{"formula": "NbFe8Al3", "sg": "P3m1", "case": "Cd substituting for Al (next to 3 Al, 12 Fe and 1 Nb), 1 in 9", "xc": "r2SCAN meta-GGA", "density of states within about 0.4 eV of the Fermi level [states/eV per atom]": 0.643, "spin polarisation near the Fermi level [%]": -16.03, "net spin moment of the cell [μB]": 51.25, "largest spin moment on one atom [μB]": 2.510}
{"formula": "AgSbSeS2", "sg": "Cm", "xc": "HSE06 hybrid DFT", "density of states within about 0.4 eV of the Fermi level [states/eV per atom]": 0.344}
{"formula": "InAl2N2As", "sg": "Cm", "xc": "GGA-PBEsol", "density of states within about 0.4 eV of the Fermi level [states/eV per atom]": 0.067}
{"formula": "MgSc4In3 intermetallic", "sg": "Pmma", "case": "neutral In monovacancy (V_In) (site 3 of 3), 32-atom cell", "xc": "GGA-PBEsol", "density of states within about 0.4 eV of the Fermi level [states/eV per atom]": 0.895}
{"formula": "Ba6IrPt2 intermetallic", "sg": "R-3", "xc": "GGA-PBEsol", "density of states within about 0.4 eV of the Fermi level [states/eV per atom]": 0.657}
{"formula": "tantalum tungsten sulfide TaWS4", "sg": "R3m", "case": "substitutional P on the S site (P_S) (site 4 of 4), 1 in 16", "xc": "r2SCAN+SOC", "density of states within about 0.4 eV of the Fermi level [states/eV per atom]": 0.310}
{"formula": "Sr8RhAu2", "sg": "C2/m", "xc": "r2SCAN meta-GGA", "density of states within about 0.4 eV of the Fermi level [states/eV per atom]": 0.665}
{"formula": "AuCu2Zn intermetallic", "sg": "I4/mmm", "case": "substitutional Ga on the Au site (Ga_Au), 1 in 8", "xc": "GGA-PBEsol", "density of states within about 0.4 eV of the Fermi level [states/eV per atom]": 0.296}